1. adsorbate-free 2×1-reconstructed Si(001) surface in a 4-dimer simulation cell, reaction Ge2H6(g) → GeH3* + GeH3* (dissociative adsorption; the two halves go to facing atoms of two dimer rows) at whichever two nearby dimer atoms give the lowest path (bare Si and bare Si), 1.18 nm² simulation cell: r2SCAN+rVV10 TS bond distance Ge-Si, shorter of the two bonds formed in the reaction 2.81 Å, distance between Ge and Si at the transition state, the longer of two bonds the reaction forms 3.09 Å, TS bond length of the Ge–Ge bond that is cleaved 2.58 Å, lower bound on the TS imaginary frequency 114 cm⁻¹